Q: What does r2SCAN+rVV10 give for an Ir_In center in cubic In2Si2O7 (No. 227) (on 1 of 8 sublattice sites)?
A: The energy of substitution is 4.12 eV.

Q: What does DFT-r2SCAN give for a V_La[0] center in tetragonal Sn6LaMg (No. 123) (32-atom supercell, referenced to the pure elements)?
A: The formation energy E_f is 3.37 eV.

Task: estimate the DFT-r2SCAN result for a thin (110)-oriented layer of Al2CoIr (approximately 10 Å thick) (remark: doubtful).
Answer: work function φ 5.00 eV

Task: estimate the DFT-HSE06 result for the (010) surface of orthorhombic VTi2Si3 (No. 38) (5.6 Å thick film).
Answer: computed band gap 0.00 eV

Q: What does DFT-r2SCAN give for Sb substituting for Sn (site 1 of 2) in CsRbMgSn (Amm2) (1 in 8) (remark: doubtful)?
A: The energy of substitution is -0.84 eV.

Q: What does DFT-PBEsol give for a Zn_Ga center (site 1 of 3) in monoclinic Al3Ga3AsSb5 (No. 6) (on 1 of 6 sublattice sites)?
A: The energy of substitution is 0.43 eV.

Q: What does vdW-DF-cx give for the (110) surface of BaZn (Pm-3m) (22.6 Å film) (remark: doubtful: it includes the strain energy of another functional's geometry)?
A: The γ_surf is 0.86 J/m².

Q: What does DFT-r2SCAN give for a V_Zn[0] center (site 2 of 3) in monoclinic Zn3Cd2Mg3O8 (No. 8) (32-atom supercell)?
A: The mean outward relaxation of the nearest neighbours around the defect is 0.221 Å and the maximum change in position of a host atom is 0.306 Å.